When Fe2P3O10 [P2_1/m] is calculated with r²SCAN, the largest spin moment on one atom is 3.990 μB.
When cobalt aluminum oxide (Co2AlO4) [Imma] is calculated with LAK (remark: not the ground state), the largest spin moment on one atom is 3.020 μB.
When MnAs2F12 [I-42d] is calculated with PBE+U, the largest spin moment on one atom is 4.700 μB.
When NiMnP2S6 [C2] (biaxially strained by -1.2% in the (001) plane) is calculated with rev-vdW-DF2, the largest spin moment on one atom is 4.034 μB, the energy relative to the unstrained cell is 2.873 meV/atom and the mean in-plane stress, positive in tension is -1.934 GPa.